Calculated properties

## clean InP(001)-2×4 with mixed dimers, reaction In(CH3)3(g) → In(CH3)2* + CH3* (dissociative adsorption; In(CH3)2 goes to the P atom and CH3 to the In atom) at the two atoms of one dimer (bare In and bare P), 2.77 nm² cell
r²SCAN+rVV10 results
product-state bond length of the newly formed In–P bond: 2.50 Å
product-state bond length of the newly formed C–In bond: 2.19 Å